Calculated properties

Crystal	Space group	Theory	Density ρ [g/cm^3]	E_hull (compound itself excluded from the hull) [meV/atom]	Cohesive energy (E_coh) [eV per atom]	Total density of states (TDOS) at EF [per eV per atom]
CaLaCu4	Imm2	r2SCAN	6.28	16	3.74	0.54